Simulation summary

| Formula | Space group | System | Theory | Remark | Result |
|---|---|---|---|---|---|
| Si2N2O | Cmc21 | interstitial H next to interstitial H | r2SCAN | the host may rearrange around H_i–H_i(-2) | metastable double acceptor level (-/2-) above E_v 3.61 eV |
| monoclinic hafnium oxide | P2_1/c | complex of Sr on the Hf site and Lu on the Hf site | r2SCAN | - | metastable triple acceptor level (2-/3-) above E_v 0.81 eV |
| β-gallium oxide | C2/m | complex of N on the O site and Ca on the Ga site | HSE06 | - | metastable triple donor level (3+/2+) above E_v 1.24 eV; metastable triple donor level (3+/2+) below E_c 2.94 eV; metastable acceptor level (0/-) above E_v 2.20 eV; metastable acceptor level (0/-) below E_c 1.99 eV |
| 4H-SiC | P63mc | Si on C's site next to Ti on Si's site | HSE06 | - | metastable triple donor level (3+/2+) above E_v 0.43 eV; metastable triple donor level (3+/2+) below E_c 2.71 eV; metastable double donor level (2+/+) above E_v 0.12 eV; metastable double donor level (2+/+) below E_c 3.02 eV |